one-shot HSE06 on r²SCAN+rVV10 orbitals and geometries run on substrate-free Hf0.5Zr0.5O2 film 8 cation layers thick, cut parallel to the (100) plane of the tetragonal P42/nmc crystal, Miller indices referred to a 3.6 × 3.6 × 5.2 Å cell, alternating Hf and Zr planes, 3 HCl adsorbed per 37 Å² cell on each surface (remark: not checked against measurements; some molecules are loosely bound and turn easily; sensitive to the arrangement of H; the k-mesh can miss a band edge) finished: depth of the bulk conduction band minimum below the mean vacuum level of the two faces = 3.18 eV